## tetragonal ZnCN<sub>2</sub> (space group No. 119)
DD-RSH-CAM with spin-orbit coupling results
calculated bandgap difference (lowest direct − fundamental, DD-RSH-CAM): 0.63 eV

## Ruddlesden–Popper Cs<sub>2</sub>PbI<sub>2</sub>Cl<sub>2</sub>
DD-RSH-CAM with spin-orbit coupling results
calculated bandgap difference (lowest direct − fundamental, DD-RSH-CAM): 0.00 eV

## tetragonal LiBO<sub>2</sub>
DD-RSH-CAM results
calculated bandgap difference (lowest direct − fundamental, DD-RSH-CAM): 0.05 eV

## Cd3SnSe5 (space group P1)
DD-RSH-CAM with spin-orbit coupling results
calculated bandgap difference (lowest direct − fundamental, DD-RSH-CAM): 0.00 eV